Calculated properties

compound & symmetry & method & remark & near-Fermi-level density of states (DOS, window half-width ≈ 0.4 eV) [states/eV per atom] \\
\hline
InWN2 (indium tungsten nitride) & P63/mmc & WC & doubtful & 0.417 \\
intermetallic La2CoIn5Ga5 & I-4m2 & PBEsol & - & 0.390 \\